Calculated properties

Compound  Symmetry  Method  Result
monoclinic C17H13NO4Ti  P21  r2SCAN+rVV10  magnitude of CQ(Ti) 13.5 MHz; highest nuclear quadrupole resonance frequency of titanium 2.86 MHz
trigonal MnCl2  P-3m1  r2SCAN+U+rVV10  magnitude of CQ(Cl) 4.59 MHz; highest nuclear quadrupole resonance frequency of chlorine 2.29 MHz
Sr3SbAs2  P-62m  r2SCAN+rVV10  magnitude of CQ(As) 256 MHz; highest nuclear quadrupole resonance frequency of arsenic 128 MHz
orthorhombic SrMg2O3  Immm  r²SCAN  magnitude of CQ(Mg) 4.62 MHz; highest nuclear quadrupole resonance frequency of magnesium 1.38 MHz